{"compound": "CoRh₂Te₄", "system": "thin (001)-oriented layer, about 12 Å thick (on the ordered crystal's own axes)", "method": "DFT (PBEsol)", "net magnetization [μB per atom]": 0.00}
{"compound": "LaPdCuSn2", "space_group": "P4/nmm", "system": "(100) surface, 6.7 Å film", "method": "HISS", "remark": "doubtful: it includes the strain energy of another functional's geometry", "surface energy γ [J/m^2]": 1.18}
{"compound": "CaLa₂CBi", "space_group": "#123", "method": "r2SCAN meta-GGA", "a [angstrom]": 5.228, "unit cell dimension c [angstrom]": 5.051}
{"compound": "LiFeTi₂O₆", "space_group": "#146", "system": "neutral Li-on-Ti antisite defect (Li_Ti) (6-fold site), 40-atom cell", "method": "HSE06 hybrid DFT", "remark": "not the ground state; doubtful", "theoretical width of the largest electronic gap close to EF [eV]": 1.060}
{"compound": "RaN₂", "space_group": "#15", "method": "DFT (PBEsol)", "V/N [Å³/atom]": 19.4}
{"compound": "γ-magnesium orthosilicate", "system": "Cd substituting for Si (Cd_Si), 25% Cd", "method": "HSE06 hybrid DFT", "total spin magnetic moment of the cell [μ_B]": 2, "largest on-site spin moment [μ_B]": 0.404}
{"compound": "Hf₃Zr₃CN₅", "space_group": "#25", "system": "neutral O interstitial (Oᵢ), 24-atom cell, from the pure elements", "method": "SevenNet-0 (machine-learned potential)", "defect formation energy [eV]": -0.47}
{"compound": "Ga₅AlN₆", "space_group": "#21", "system": "neutral F interstitial (Fᵢ), 24-atom cell, from the pure elements", "method": "HSE06 hybrid DFT", "remark": "doubtful: it includes the strain energy of another functional's geometry", "defect formation energy [eV]": 2.15}
{"compound": "Hf₄CuZn₃", "space_group": "#123", "system": "(110) facet, 4.6 Å film", "method": "HSE06 hybrid DFT", "theoretical electronic band gap [eV]": 0.00}
{"compound": "ordered Mg₀.₂₅Cd₀.₇₅S₀.₇₅Se₀.₂₅", "space_group": "#1", "system": "Cu substituting for Cd (Cu_Cd) (next to 3 S and 1 Se), 1 in 12", "method": "HSE06 hybrid DFT", "theoretical width of the largest electronic gap close to EF [eV]": 1.077, "theoretical HOMO-LUMO energy gap ΔEHL [eV]": 0.990, "total spin magnetic moment of the cell [μ_B]": 1, "largest on-site spin moment [μ_B]": 0.518}
{"compound": "Rb2PdH4", "space_group": "I4/mmm", "system": "(100) surface, 12.0 Å film", "method": "HSE06 hybrid DFT", "VBM depth below vacuum [eV]": 5.37}
{"compound": "HfRuGa5", "space_group": "P4/mmm", "system": "W substituting for Hf, 1 in 4", "method": "PET-MAD-S 1.6 (machine-learned potential)", "substitution energy E_sub [eV]": 2.79}
{"compound": "D019 WIr₃", "space_group": "#194", "method": "DFT (PBEsol)", "density of states within about 0.4 eV of the Fermi energy [states/eV per atom]": 0.548}
{"compound": "copper zinc silicon selenide (Cu₂ZnSiSe₄)", "space_group": "#31", "system": "Ag substituting for Cu (Ag_Cu), 1 in 8", "method": "GW (G₀W₀@HSE06)", "theoretical width of the largest electronic gap close to EF [eV]": 1.634, "theoretical HOMO-LUMO energy gap ΔEHL [eV]": 1.634, "expt.": "undoped Cu2ZnSiSe4 (orthorhombic, wurtzite-derived, Pmn21): band gap 2.2 eV"}
{"compound": "HfZr₂S₄Se₂", "space_group": "#156", "system": "Lu substituting for Hf (Lu_Hf), 1 in 4", "method": "MS0", "remark": "doubtful: it includes the strain energy of another functional's geometry", "substitution energy E_sub [eV]": 0.30}
{"compound": "YPtAg₂", "space_group": "#139", "system": "(100) facet, 6.0 Å film", "method": "r2SCAN meta-GGA", "density of states within about 0.2 eV of the Fermi energy [states/eV per atom]": 0.542}